{"formula": "the gas-phase reaction CH3CH2SH + Si(OH)3(Si(OH)3) → SiH(OH)3 + Si(OH)3(SCH2CH3)", "case": "second reactant: a molecular model of an oxygen vacancy, which is an Si-Si bond; surface modeled: silica", "xc": "ωB97X-D3(BJ)", "length of the newly formed H–Si bond in the first product [angstrom]": 1.48, "Mayer bond order of the new H-Si bond in the first product": 0.96, "d(Si–S) of the new bond in the second product [angstrom]": 2.11, "MBO of the newly formed Si–S bond in product 2": 1.18, "Hirshfeld charge at the Si center of the second product [e]": 0.48}
{"formula": "addition reaction WOF4 + SiH4 → W(SiH3)(OH)F4 in the gas phase", "xc": "ωB97X-D3(BJ)", "separation in the product of the hydrogen and silicon atoms whose bond was cleaved [angstrom]": 3.78, "Mayer bond order between the formerly bonded H and Si atoms in the product": 0.00, "new W–Si bond length in the product [angstrom]": 2.56, "W–Si Mayer bond order in the product (new bond)": 0.97, "new H–O bond length in the product [angstrom]": 0.97, "H–O Mayer bond order in the product (new bond)": 0.93}
{"formula": "addition reaction MoO2I2 + SiH4 → MoO(SiH3)(OH)I2 in the gas phase", "xc": "ωB97X-D3(BJ)", "separation in the product of the hydrogen and silicon atoms whose bond was cleaved [angstrom]": 4.65, "Mayer bond order between the formerly bonded H and Si atoms in the product": 0.00, "new Mo–Si bond length in the product [angstrom]": 2.59, "Mo–Si Mayer bond order in the product (new bond)": 0.84, "new H–O bond length in the product [angstrom]": 0.97, "H–O Mayer bond order in the product (new bond)": 0.93}
{"formula": "gas-phase reaction HN(CH3)2 + Si(OH)3(Si(OH)3) → SiH(OH)3 + Si(OH)3(N(CH3)2)", "case": "second reactant: a molecular model of an oxygen vacancy, which is an Si-Si bond; surface modeled: silica", "xc": "ωB97X-D3(BJ)", "length of the newly formed H–Si bond in the first product [angstrom]": 1.48, "Mayer bond order of the new H-Si bond in the first product": 0.96, "d(Si–N) of the new bond in the second product [angstrom]": 1.70, "MBO of the newly formed Si–N bond in product 2": 1.18, "Hirshfeld charge at the Si center of the second product [e]": 0.54}
{"formula": "addition reaction MoO2F2 + SiH4 → Mo(SiH3O)(OH)F2 in the gas phase", "xc": "ωB97X-D3(BJ)", "separation in the product of the hydrogen and silicon atoms whose bond was cleaved [angstrom]": 4.73, "Mayer bond order between the formerly bonded H and Si atoms in the product": 0.00, "new H–O bond length in the product [angstrom]": 0.97, "H–O Mayer bond order in the product (new bond)": 0.94, "new Si–O bond length in the product [angstrom]": 1.66, "Si–O Mayer bond order in the product (new bond)": 1.01}